Simulation summary

## Hf2ReIr [P4/mmm], (311) surface
DFT-r2SCAN results
E_surf: 2.86 J/m2